Computed values

Calculations on GaIn4PAs4 (space group #44) with SevenNet-0 (machine-learned potential) (remark: without LO-TO splitting) yield an ω_max(Γ) of 296 cm⁻¹.